Calculated properties

Y3Hf4N8 in R-3m | r²SCAN | modulus of rigidity 107 GPa | Young's modulus E 273 GPa
W-Os-Ir compound W14Os3Ir15 in P1, triclinic | r²SCAN | density 21.19 g/cm³ | formation energy with respect to competing phases 0 meV per atom | E_coh 7.88 eV/atom | density of states at the Fermi energy 0.55 per eV per atom
Be6 Mg2 Se5 Te3 in P1, triclinic | derived from a search for surface states (r²SCAN+rVV10) (remark: may differ on a face or cut of like energy) | surface band gap as a percentage of the bulk gap at the semi-local level 93 %
cobalt rhodium zinc telluride CoRhZnTe in P-4m2, tetragonal | r²SCAN | density 7.94 g/cm³ | formation energy with respect to competing phases 198 meV per atom | E_coh 3.64 eV/atom | density of states at the Fermi energy 0.28 per eV per atom
B2 C1 S2 Zr3 in P3m1, trigonal | r²SCAN | ΔH_f -1.16 eV/atom
BeGa2SiN4 in I-4 | GGA-PBEsol | ΔH_f -0.94 eV/atom
lanthanum aluminum nitride La4AlN3 in I4mm, tetragonal | r²SCAN | ΔH_f -1.25 eV/atom
GeSi4C5 in P21 | r²SCAN+rVV10 | modulus of rigidity 193 GPa | Young's modulus E 449 GPa